Crystal & System & Theory & Remark & Result \\
\hline
bare monoclinic HfO2(-111) & Cl atom (bonded to Cl, and to Hf of the surface) of intact adsorbed Cl2, coverage 0.76 per nm² & HSE06 ΔSCF on r2SCAN+rVV10 geometries & not checked against measurements; at best metastable, as a reacted form is lower; less sure, as electrons probably drifted into a level that the hole pulls down & Cl 2p3/2 binding energy minus that of Cl bonded to Cl in gaseous Cl$_{2}$ -1.19 eV \\
Ir(111), with a quarter layer of O in fcc hollows (2×2) & Cl atom (in Cl3MoO; bonded to Mo; one of 2 alike) of reacted MoOCl4 (split into Cl3MoO (on Ir and O) and Cl (on Ir)), coverage 0.98 per nm² & RPBE ΔSCF on r2SCAN+rVV10 geometries & not checked against measurements; other products may be lower & ΔBE(Cl 2p3/2) vs. Cl bonded to Mo in MoOCl$_{4}$(g) (adsorbate-free surface work function Φ added) -2.32 eV \\
clean Au(111) & Cl atom (bonded to 3 Au of the surface) of the adsorbed product of the step MoCl5 → MoCl4* + Cl*, adsorbate coverage of 0.86 per nm² & r2SCAN ΔSCF on r2SCAN+rVV10 geometries & not checked against measurements; the real surface's full reconstruction is left out; the product may have lower forms & ΔBE(Cl 2p3/2) vs. Cl bonded to H in HCl(g) (adsorbate-free surface work function Φ added) -4.84 eV; Cl 2p3/2 BE shift, initial-state part (adsorbate-free surface WF added, reference: Cl bonded to H in gas-phase HCl) -0.09 eV; Cl 2p3/2 BE shift due to final-state effects, referenced to Cl bound to H in HCl vapor (WF of the adsorbate-free surface added to the BE) -4.75 eV \\
GaN(10-10), with one F on each top Ga and one H on each top N & Cl atom (in Cl4Hf; bonded to Hf, and to Ga of the surface; accepting an H bond from N) of reacted HfCl4 (turned into Cl4FHf (with F from the slab, on F and Ga)), adsorbate coverage of 1.01 per nm² & HSE06 ΔSCF on r2SCAN+rVV10 geometries & not checked against measurements; other products may be lower & Cl 2p3/2 binding energy minus that of Cl bonded to Hf in gaseous HfCl$_{4}$ -0.74 eV \\
bare W(110) & Cl atom (bonded to 3 W of the surface) of the adsorbed product of the step BCl3 → BCl2* + Cl*, coverage 0.88 per nm² & RPBE ΔSCF on r2SCAN+rVV10 geometries & not checked against measurements; the product may have lower forms & ΔBE(Cl 2p3/2) vs. Cl bonded to B in BCl$_{3}$(g) (adsorbate-free surface work function Φ added) -2.42 eV \\
bare Ta(110) & Cl atom (bonded to 3 Ta of the surface; one of 5 alike) of reacted Si2Cl6 (split into ClSi (on Ta), 5 × Cl (on Ta) and Si (on Ta)), coverage 0.81 per nm² & RPBE ΔSCF on r2SCAN+rVV10 geometries & not checked against measurements; other products may be lower & ΔBE(Cl 2p3/2) vs. Cl bonded to Si in Si$_{2}$Cl$_{6}$(g) (adsorbate-free surface work function Φ added) -2.13 eV \\
a-Ta$_{2}$O$_{5}$ functionalized with OH at 4.7 groups/nm² & Cl atom (bonded to Mo; accepting an H bond from O; Cl-Mo 2.36 Å) of intact adsorbed MoO2Cl2, adsorbate coverage of 0.79 per nm² & PBEsol ΔSCF on r2SCAN+rVV10 geometries & not checked against measurements; one small patch, and a learned potential made the glass; the surface is metastable, as it has a lower form & Cl 2p3/2 binding energy minus that of Cl bonded to Mo in gaseous MoO$_{2}$Cl$_{2}$ -3.17 eV \\
bare α-quartz SiO$_{2}$(0001), closed by siloxane bridges & Cl atom (in Cl3Hf; bonded to Hf; Cl-Hf 2.30 Å; one of 2 alike) of the adsorbed product of the step HfCl4 → HfCl3* + Cl*, adsorbate coverage of 0.70 per nm² & HSE06 ΔSCF on r2SCAN+rVV10 geometries & not checked against measurements; the product may have lower forms & Cl 2p3/2 binding energy minus that of Cl bonded to Hf in gaseous HfCl$_{4}$ -1.57 eV \\
clean Co(0001) & Cl atom (bonded to Mo, and to 2 Co of the surface; one of 2 alike) of intact adsorbed MoOCl4, adsorbate coverage of 1.19 per nm² & r2SCAN ΔSCF on r2SCAN+rVV10 geometries & not checked against measurements; at best metastable, as a reacted form is lower & ΔBE(Cl 2p3/2) vs. Cl bonded to Mo in MoOCl$_{4}$(g) (adsorbate-free surface work function Φ added) -1.98 eV; Cl 2p3/2 BE shift, initial-state part (adsorbate-free surface WF added, reference: Cl bonded to Mo in gas-phase MoOCl$_{4}$) 0.46 eV; Cl 2p3/2 BE shift due to final-state effects, referenced to Cl bound to Mo in MoOCl$_{4}$ vapor (WF of the adsorbate-free surface added to the BE) -2.44 eV \\
Si0.5Ge0.5(100)-(2×1), with one Cl on each dimer atom & Cl atom (in Cl2MoO2; bonded to Mo; one of 2 alike) of reacted MoO2Cl2 (turned into Cl3MoO2 (with Cl from the slab, on Si)), coverage 0.82 per nm² & r2SCAN ΔSCF on r2SCAN+rVV10 geometries & not checked against measurements; one random arrangement of the alloy; other products may be lower; less sure, as electrons probably drifted into a level that the hole pulls down & Cl 2p3/2 binding energy minus that of Cl bonded to Mo in gaseous MoO$_{2}$Cl$_{2}$ -2.77 eV; final-state term of ΔBE(Cl 2p3/2) vs. gas-phase MoO$_{2}$Cl$_{2}$ (reference Cl bonded to Mo) -2.35 eV \\
clean C54-TiSi$_{2}$(001) slab & Cl atom (bonded to Mo) of intact adsorbed MoOCl4, adsorbate coverage of 0.64 per nm² & PBEsol ΔSCF on r2SCAN+rVV10 geometries & not checked against measurements; the thin slab distorts; the surface is metastable, as it has a lower form; partly dissociated, with a bond stretched by over 18%; at best metastable, as a reacted form is lower; a charge-transfer final state, so the main line may lie higher & ΔBE(Cl 2p3/2) vs. Cl bonded to Mo in MoOCl$_{4}$(g) (adsorbate-free surface work function Φ added) -4.79 eV \\
bare monoclinic ZrO2(-111) & Cl atom (bonded to Ta, and to Zr of the surface; one of 2 alike) of intact adsorbed TaCl5, coverage 0.75 per nm² & HSE06 ΔSCF on r2SCAN+rVV10 geometries & not checked against measurements & ΔBE Cl 2p3/2 vs. gaseous TaCl$_{5}$ reference averaged over 5 Cl atoms bonded to Ta -2.09 eV \\